Within r2SCAN, NiRh4ZnGa2 (P4/mmm, No. 123) is found to have a mean Bader basin volume (Ni) of 10.3 Å³, a mean Bader basin volume (Rh) of 15.8 Å³, a mean Bader basin volume (Zn) of 10.1 Å³ and a mean Bader basin volume (Ga) of 10.8 Å³.
EuMg2Cu9 (P63/mmc, No. 194) was studied in r2SCAN, where its mean Bader basin volume (Eu) equals 17.8 Å³, its mean Bader basin volume (Mg) equals 6.4 Å³ and its mean Bader basin volume (Cu) equals 16.0 Å³.